Calculated properties

| formula | symmetry | case | method | remark | result |
|---|---|---|---|---|---|
| CrNbSe$_5$ | P2$_1$/m | (1 0 0) slab, top layer Se, then Se and Se | r2SCAN+rVV10 | - | work function φ 4.93 eV |
| LaNiO$_2$(O$_2$) | P-1 | (0 1 1) slab, top layer half a layer of O, then O, from the bulk band edges | r2SCAN+U | - | IP 6.05 eV |
| Ba$_3$Bi$_2$TeO$_9$ | P-3c1 | (10-10) slab, top layer O, then BaBi | DFT-r2SCAN | - | direction-averaged surface stress (tensile positive) 0.7 N/m |
| orthorhombic silicon diselenide | - | V$_\text{Se}^{0}$ center, in the selenium-rich limit | r2SCAN+rVV10 | - | ΔE$_f$ 2.18 eV |
| CaMg$_2$As$_2$ | P-3m1 | C$_\text{As}$ center | r2SCAN with HSE06 band edges | further charges may be stable | number of unpaired spins in charge state 0 1; number of unpaired spins in charge state -1 0.00 |
| O3-potassium chromite | - | (10-14) slab, top layer O, then KCr, from the bulk band edges | r2SCAN+U | - | E$_{vac}$ − E$_{CBM}$ -0.24 eV |
| CaGa$_2$As$_2$ | R-3m | (10-14) slab, top layer Ga, then CaAs$_2$, from the bulk band edges | DFT-HSE06 | - | IP 3.20 eV |
| La$_4$SiO$_8$ | Pnma | Nd$_\text{La}$ center, growth environment most conducive to this defect, lattice site 4c (0.01, 0.25, 0.01) | r2SCAN with HSE06 band edges | further charges may be stable | defect formation enthalpy with the Fermi energy at midgap 0.00 eV |
| ordered Hf$_{0.75}$Ti$_{0.25}$O$_2$ | I-42m | Ti$_\text{Hf}$ center, Wyck. 4d, x/a = 0, y/b = 0.5, z/c = 0.25 | DFT-HSE06 | - | ε(3+/2+) − E$_v$ 0.70 eV; E$_c$ − ε(3+/2+) 4.46 eV; ε(2+/0) − E$_v$ 0.97 eV; E$_c$ − ε(2+/0) 4.18 eV; ε(0/-) − E$_v$ 3.89 eV; E$_c$ − ε(0/-) 1.27 eV |
| Ga$_4$TiO$_8$ | C2/m | Ni$_\text{Ga}$ center, 4i, frac. coords. 0.24 0 0.64, growth conditions minimizing the defect's E$_{form}$ | r2SCAN with HSE06 band edges | further charges may be stable | defect formation enthalpy with the Fermi energy at midgap 0.90 eV |
| Sr$_3$Mg$_2$Cu$_2$As$_4$ | P-3m1 | Zn$_\text{Cu}$ center, under the most favorable growth conditions for the defect | r2SCAN with HSE06 band edges | - | ΔE$_f$(q = +1) with the Fermi energy at the VBM 0.07 eV |
| BiSc$_6$S$_4$ | Cmcm | - | DFT-r2SCAN | - | formation energy -1.71 eV per atom |